[r2SCAN+D3(BJ)] Sn2S3Te (P3m1), Se substituting for S (site 3 of 6), 1 in 18: electronic density of states near the Fermi level (within about 0.4 eV) = 0.206 states/eV per atom